Calculated properties

1. Y2Cr2C3 in C2/m, +1% biaxial strain in the (001) plane: DFT (LDA) D(E) averaged from about 0.2 eV below to about 0.2 eV above E_F 0.679 states/eV per atom